{"formula": "TiMo3", "sg": "Cmmm", "case": "(010) facet, slab thickness = 6.7 Å", "xc": "DFT (PBEsol)", "work function φ [eV]": 4.8}
{"formula": "YScCSe", "sg": "R3m", "xc": "HISS", "calculated Eg [eV]": 1.1}
{"formula": "Ti2RuAl3", "sg": "P6_3/mmc", "xc": "MACE-MPA-0 (machine-learned potential)", "volume [Å³/atom]": 16}
{"formula": "Ti4N3", "sg": "Cmmm", "xc": "OFR2", "average DOS within approximately ±0.4 eV of the Fermi level [states/eV per atom]": 0.494}
{"formula": "MoInO4", "sg": "P21/c", "case": "(001) surface, 3.6 Å film", "xc": "DFT (PBEsol)", "surface energy [J m⁻²]": 0.8}
{"formula": "In2AlF6", "sg": "C2/m", "case": "(010) facet, slab thickness = 3.6 Å", "xc": "hybrid DFT (HSE06)", "remark": "doubtful: it includes the strain energy of another functional's geometry", "surface energy [J m⁻²]": 0.2}
{"formula": "ZrNiSi", "sg": "I4/mmm", "case": "(001) surface, 6.5 Å film", "xc": "optB86b-vdW", "remark": "doubtful: it includes the strain energy of another functional's geometry", "surface energy [J m⁻²]": 2.2}
{"formula": "D022 Pd3In", "xc": "HSE03", "average DOS within approximately ±0.4 eV of the Fermi level [states/eV per atom]": 0.313}
{"formula": "ScAsO4 (scandium arsenate)", "sg": "P2_1/c", "xc": "vdW-DF3-opt2", "volume [Å³/atom]": 11}
{"formula": "Ti3RhZn2", "sg": "P4mm", "case": "(110) facet, slab thickness = 6.6 Å", "xc": "hybrid DFT (HSE06)", "calculated Eg [eV]": 0.0}
{"formula": "Cu2Si", "sg": "P-62m", "case": "neutral Si vacancy defect (Vac_Si) (site 1 of 2), Si-rich environment, 27 atoms per supercell", "xc": "SevenNet-0 (machine-learned potential)", "defect formation energy [eV]": 0.0}
{"formula": "Mn2Cr3WB8", "sg": "C2", "xc": "BEEF-vdW", "magnetic moment per atom [Bohr magnetons per atom]": 0.2}
{"formula": "SrMg2CrN4", "sg": "Pmn2_1", "case": "(110) facet, slab thickness = 8.8 Å", "xc": "SevenNet-0 (machine-learned potential)", "surface energy [J m⁻²]": 0.7}
{"formula": "Li2TaO3", "sg": "C2/m", "case": "(010) surface, 13.2 Å film", "xc": "LAK", "IP [eV]": 3.7}
{"formula": "LiSbO3 (lithium antimonate)", "sg": "R-3c", "case": "(11-20) facet, slab thickness = 7.8 Å", "xc": "HISS", "calculated Eg [eV]": 3.7}
{"formula": "Pt3AuSb8", "sg": "R-3", "case": "(0001) facet, slab thickness = 3.8 Å", "xc": "DFT (r2SCAN)", "remark": "doubtful", "average DOS within approximately ±0.2 eV of the Fermi level [states/eV per atom]": 0.436}
{"formula": "Au2Zn2Al", "case": "film, in (010) orientation,, film thickness ~14 Å, plane indexed on the ordered lattice, Pd replacing the outermost Au atoms", "xc": "hybrid DFT (HSE06)", "remark": "doubtful: the cells may differ in a second way, such as a distortion that only some of them made, so their differences needn't come from the stated change", "average DOS within approximately ±0.2 eV of the Fermi level [states/eV per atom]": 0.253}
{"formula": "LaCr2P2", "sg": "I4/mmm", "case": "(101) facet, slab thickness = 10.7 Å", "xc": "rev-vdW-DF2", "remark": "doubtful", "work function φ [eV]": 4.5}
{"formula": "Cd6S4TeSe", "sg": "C2", "xc": "DFT (PBEsol)", "formation energy per atom [eV/atom]": -0.5}
{"formula": "RbLi2F3", "sg": "I4/mmm", "case": "(100) facet, slab thickness = 7.7 Å", "xc": "HISS", "IP [eV]": 9.2}
{"formula": "Zr8N8TeSe3", "sg": "Imm2", "xc": "DFT (r2SCAN)", "avg. distance from Te to its 12 NNs [Å]": 3.165}
{"formula": "ScAuAg", "sg": "P4/nmm", "case": "(100) facet, slab thickness = 8.8 Å", "xc": "DFT (PBEsol)", "average DOS within approximately ±0.2 eV of the Fermi level [states/eV per atom]": 0.597}
{"formula": "Ca2Zn3In", "sg": "Cm", "case": "(010) facet, slab thickness = 9.1 Å", "xc": "optPBE-vdW", "average DOS within approximately ±0.2 eV of the Fermi level [states/eV per atom]": 0.674}
{"formula": "Fe3Al (triiron aluminide)", "sg": "P6_3/mmc", "xc": "DFT (PBEsol)", "magnetic moment per atom [Bohr magnetons per atom]": 1.6, "experiment": "Fe3Al (Fm-3m): saturation moment per atom = 1.3 μB"}